With HSE06 (partly with r2SCAN force constants) + T-matrix and Boltzmann transport, we obtain for La on Si's site in 3C-SiC [F-43m] (charge -1, no free-carrier scattering) (remark: the same calculation in r2SCAN missed its lab check on dopants that give free carriers; the defect's scattering is probably a little low; may not be converged in the phonon mesh; from a small supercell, whose images affect the defect strongly) a n_defect for a 10% reduction in κL at 300 K of 2e+18 per cm³ and a n_defect for a 50% reduction in κL at 300 K of 3.5e+19 per cm³.